Crystal; Symmetry; System; Functional; Remark; Result; measured
Cd2HgZnS4 (cadmium mercury zinc sulfide); #38; -; PBEsol; doubtful; "average high-frequency dielectric constant 7.464; mean phonon thermal conductivity κ_ph at a temperature of 300 K 2.478 W m-1 K-1; direction-averaged lattice contribution to the thermal conductivity at 300 K with every element isotopically pure 2.533 W m-1 K-1; polarization-averaged long-wavelength refractive index 2.732"; -
BeMg3SeTe3; #8; -; PBEsol; -; "average high-frequency dielectric constant 6.021; polarization-averaged long-wavelength refractive index 2.454"; -
Mg2CdTeSe2; #9; -; PBEsol; -; "average high-frequency dielectric constant 5.884; polarization-averaged long-wavelength refractive index 2.426"; -
Mg2SiTe2Se2; Fmm2; -; PBEsol; -; "average high-frequency dielectric constant 6.062; polarization-averaged long-wavelength refractive index 2.462"; -
Sc3Tl2InS6 (scandium thallium indium sulfide); #12; -; PBEsol; doubtful; "average high-frequency dielectric constant 9.971; polarization-averaged long-wavelength refractive index 3.158"; -
Rb3TaTe2Po2; #42; -; r2SCAN; -; "average high-frequency dielectric constant 4.728; polarization-averaged long-wavelength refractive index 2.174"; -
MgIn2SiO6; #148; -; AM05; -; "average high-frequency dielectric constant 4.295; polarization-averaged long-wavelength refractive index 2.072; double refraction (n_e − n_o) -0.056"; -
YGaSe3 (yttrium gallium selenide); #160; -; HLE16; doubtful; "average high-frequency dielectric constant 6.777; polarization-averaged long-wavelength refractive index 2.603"; -
Fr2Cu2TiTe4 (francium copper titanium telluride); #21; -; PBEsol; doubtful; "average high-frequency dielectric constant 7.812; polarization-averaged long-wavelength refractive index 2.795"; -
Sr2GaBiO6 (strontium gallium bismuth oxide); #12; at the lattice parameters of Sr2AuBiO6; HLE16; doubtful; "average high-frequency dielectric constant 4.149; polarization-averaged long-wavelength refractive index 2.037"; -
MgCd4SSe4; #160; -; PBEsol; doubtful; "average high-frequency dielectric constant 6.890; polarization-averaged long-wavelength refractive index 2.625"; -
Ba2SrCaTe4; I4/mmm; -; r2SCAN+D3(BJ); -; "average high-frequency dielectric constant 5.532; polarization-averaged long-wavelength refractive index 2.352; double refraction (n_e − n_o) 0.000"; -
Na2BiSbSe4; #10; -; PBEsol; doubtful; "average high-frequency dielectric constant 11.45; polarization-averaged long-wavelength refractive index 3.383"; -
Ca4SSe3; #65; (001) biaxial strain, ε_∥ = -3.6%, ε_⊥ = 0; r2SCAN+D4; -; "average high-frequency dielectric constant 5.146; polarization-averaged long-wavelength refractive index 2.268"; -
BaAgSi2P3; P21/m; on the lattice of BaCuSi2P3; PBEsol; doubtful; "average high-frequency dielectric constant 11.76; polarization-averaged long-wavelength refractive index 3.430"; -
NaCuC2; P4/mmm; +2% biaxial strain in the (110) plane, other dimensions held; r2SCAN+D4; doubtful; "average high-frequency dielectric constant 4.375; polarization-averaged long-wavelength refractive index 2.092"; -
orthorhombic BaSi2; Pnma; -0.8% biaxial strain in the (010) plane; r2SCAN; doubtful; "average high-frequency dielectric constant 10.49; polarization-averaged long-wavelength refractive index 3.238"; -
ZrIrP (zirconium iridium phosphide); #216; -; PBEsol; doubtful; "average high-frequency dielectric constant 16.84; mean phonon thermal conductivity κ_ph at a temperature of 300 K 9.243 W m-1 K-1; direction-averaged lattice contribution to the thermal conductivity at 300 K with every element isotopically pure 9.361 W m-1 K-1; polarization-averaged long-wavelength refractive index 4.104"; -
MgCdHg2Se4; Pm; -; r2SCAN+D3(BJ)-ATM; doubtful; "average high-frequency dielectric constant 7.482; polarization-averaged long-wavelength refractive index 2.735"; -
ScSeF; #63; -; r2SCAN; -; "average high-frequency dielectric constant 6.181; polarization-averaged long-wavelength refractive index 2.486"; -
In2AlGaSe4 (indium aluminum gallium selenide); #1; biaxial ε_∥ = +1.6%, (001) plane; PBEsol; doubtful; "average high-frequency dielectric constant 11.49; polarization-averaged long-wavelength refractive index 3.389"; -
CsKRbBiF6; #146; -; r2SCAN; -; "average high-frequency dielectric constant 2.224; polarization-averaged long-wavelength refractive index 1.491; double refraction (n_e − n_o) -0.015"; -
α-PbO2-type SnO2; #60; shear strain of +3.6% between the [010] and [100] directions; PBEsol; doubtful; "average high-frequency dielectric constant 4.845; polarization-averaged long-wavelength refractive index 2.201"; unstrained SnO2 (rutile, P42/mnm): electronic permittivity = 4, refractive index = 2.006
Sc3In2GaN6 (scandium indium gallium nitride); #156; -; r2SCAN+D3(BJ); -; "average high-frequency dielectric constant 6.256; polarization-averaged long-wavelength refractive index 2.501"; -